First-principles data

compound	system	functional	remark	transition-state energy (relative to the separated reactants) [eV]
β-Si3N4(0001) with 6.0 × 10¹⁴ cm⁻² OH and 6.0 × 10¹⁴ cm⁻² NH	reaction O-H* + HfCpCl3 → O-HfCl3* + CpH (HfCpCl3 = trichloro(cyclopentadienyl)hafnium), 1.50 nm² cell	rev-vdW-DF2//r²SCAN+rVV10	r2SCAN+rVV10 missed its lab check on barriers; the slab has a lower form	0.65